DFT results

r²SCAN+rVV10 predicts that K3USn2S6 (C2/m, monoclinic) has an average electron effective mass of 13.00 mₑ.

DFT-r2SCAN predicts that TmYO2(OH)2 (Pm, monoclinic) has an average electron effective mass of 0.50 mₑ.

r²SCAN+rVV10 predicts that MgGaAlTe2Se2 (P1) has an average electron effective mass of 0.45 mₑ.

r²SCAN+U predicts that Cs2UF6 (Immm, orthorhombic) has an average electron effective mass of 40.00 mₑ.

r²SCAN+rVV10 gives Rb2BeGeSe4 (Fddd) an average electron effective mass of 1.80 mₑ.

DFT-r2SCAN predicts that 4H-aluminum nitride (P63mc, hexagonal) has an average electron effective mass of 0.46 mₑ.

r²SCAN+U predicts that Mn2(HPO3)F2 (Pnma, orthorhombic) has an average electron effective mass of 1.40 mₑ.

DFT-r2SCAN gives LiMnSb (P4/nmm, tetragonal) an average electron effective mass of 0.73 mₑ.

r²SCAN+rVV10 predicts that Rb2Bi2S3F2 (C2/m, monoclinic) has an average electron effective mass of 0.34 mₑ.

DFT-r2SCAN gives Ca2YRuO6 (P21/c, monoclinic) an average electron effective mass of 1.20 mₑ.

r²SCAN+rVV10 predicts that LiInCl4 (C2/m, monoclinic) has an average electron effective mass of 0.53 mₑ.

r²SCAN+rVV10 gives Li4GaBr5 (P3m1, trigonal) an average electron effective mass of 1.50 mₑ.